First-principles data

r²SCAN+rVV10 predicts that CsHICl [Pm] has a formation energy of -1.19 eV/atom.
r²SCAN+rVV10 predicts that CaYInBr₆ [P3̄1c] has a mean Bader basin volume (Ca) of 13.7 Å³, a mean Bader basin volume (Y) of 14.8 Å³, a mean Bader basin volume (In) of 31.7 Å³ and a mean Bader basin volume (Br) of 41.9 Å³.
r²SCAN gives CuPdSe4 [P2/c] a states at the Fermi level per eV per atom of its element (Cu 3d) of 0.66, a states at the Fermi level per eV per atom of its element (Pd 4d) of 0.46 and a states at the Fermi level per eV per atom of its element (Se 4p) of 0.65.
r²SCAN predicts that Y2Sn [Pnma] has a plasma frequency of 1.77 eV, a rms Fermi velocity of 2.72 ×10⁵ m/s, a resistivity times mean free path of 45.8 ×10⁻¹⁶ Ω m², a lowest plasma frequency of 1.08 eV, a highest plasma frequency of 2.09 eV and a resistivity times mean free path along best axis of 33.3 ×10⁻¹⁶ Ω m².
r²SCAN predicts that Pd₂Cu₅Al [Pbam] has a plasma frequency of 5.25 eV, a rms Fermi velocity of 7.37 ×10⁵ m/s, a resistivity times mean free path of 14.5 ×10⁻¹⁶ Ω m², a lowest plasma frequency of 4.85 eV, a highest plasma frequency of 5.62 eV and a resistivity times mean free path along best axis of 12.8 ×10⁻¹⁶ Ω m².
r²SCAN predicts that rock-salt scandium monophosphide [Fm3̄m] has a unscreened plasma energy of free electrons of 2.71 eV, a lowest plasmon of 0.64 eV, a width of clear window above plasmon of 0.26 eV, a sunlight absorbed by an opaque piece of 58 %, a daylight through a 10 nm film of 33 % and a mean interband ε2 from 800 to 2500 nm of 7.7.
r²SCAN+rVV10 shifted to the HSE06 gap gives CeTe₂Br₂ [C2/m] a calculated onset above band gap of 0.12 eV, an onset of direct absorption at 10 per μm of 0.81 eV, a direct absorption at 589 nm of 15 per μm and an efficiency of an ideal solar cell 0.5 μm thick by direct absorption of 10.7 %.
r²SCAN gives BaPt₂Cu₃ [P6/mmm] a formation energy of -0.31 eV/atom.
r²SCAN+U shifted to the HSE06 gap predicts that FeV3O8 [C2] has a refractive index at long wavelengths of 2.14, an electronic permittivity of 4.57, a refractive index at 589 nm of 1.81, a birefringence at long wavelengths of 0.072, a birefringence at 589 nm of 0.243 and an onset of direct absorption at 1 per μm of 1.45 eV.
r²SCAN gives NaAg₂AsO₄ [I4̄2m] a hole mass (in the ab plane) of 3.8 m_e and a hole mass (along c) of 25 m_e.
r²SCAN+U predicts that Ba2MnGe2O7 [P-421m] has an energy above hull of 0.0 meV/atom and a density of 4.85 g/cm³.
r²SCAN+U gives Ca₃Ti₅O₁₂ [C2/c] a bulk modulus of 123 GPa.
r²SCAN+rVV10 gives TlPdPaS3 [Cmcm] an electrons per atom (filled shells, Pa 5f) of 1.7, a band centre from the valence band top (filled shells, Pa 5f) of -1.90 eV, an electrons per atom (filled shells, S 3p) of 4.3 and a band centre from the valence band top (filled shells, S 3p) of -3.54 eV.
r²SCAN gives BaDy₂PdO₅ [P4/mbm] a field gradient Vzz (Ba) of -8.39 ×10²¹ V/m², a field gradient's asymmetry (Ba) of 0.00, a quadrupole coupling size (Ba) of 47.9 MHz and a highest NQR line (Ba) of 23.9 MHz.
r²SCAN gives SrRh2Ga3 [Cmcm] a unscreened plasma energy of free electrons of 3.64 eV, a least unscreened plasma energy over polarisations of 3.25 eV, a lowest plasmon of 13.80 eV, a plasmonic quality −ε1/ε2 at 633 nm of 0.52, a sunlight absorbed by an opaque piece of 41 % and a daylight through a 10 nm film of 37 %.
r²SCAN+U gives CuCm₂(SO₄)₂(TeO₃)₂ [P1̄] a formation energy of -2.02 eV/atom.